Computed values

| compound | system | method | remark | W 4f7/2 core-level binding energy (CLBE, Fermi-level reference, aligned to one measured peak) [eV] | W 4f7/2 relative binding energy (substrate line set to zero) [eV] |
|---|---|---|---|---|---|
| bare (110)-oriented tungsten surface | W atom (in F3W; bonded to 3 F, and to 2 W of the surface) of the adsorbed product of the step WF4* → WF3* + F* (earlier: WF6 dissociates at its bond to F, then the fragment gives F to the face), θ = 0.88 nm⁻² | PBEsol ΔSCF on r2SCAN+rVV10 geometries | its lab check passed, but had no case like this; the product may have lower forms; less sure for a transition metal in a compound | 31.92 | 0.53 |